[r2SCAN+U] Cu2NiO4 (C2/c): computed least direct gap = 0.59 eV
[r2SCAN+rVV10] ZnSnAs2 (P-42c): density = 5.56 g/cm³, energy above competing phases = -96 meV/atom, cohesive energy = 3.06 eV/atom; vs experiment: ZnSnAs2 (chalcopyrite, I-42d): density 5.53 g/cm³ (pycnometric)
[phonons alone in r2SCAN, at 300 K] Rh3B2 (R-3c), spin-orbit: if heavy: phonon-limited resistivity at 300 K in r2SCAN, with any correction for spin-orbit coupling = 24.23 μΩ cm, mean free path of electrons at 300 K in r2SCAN, with any correction for spin-orbit coupling = 5.5 nm
[r2SCAN meta-GGA] Li3Cu2Zn4 (P-3m1): volume = 13.0 Å³/atom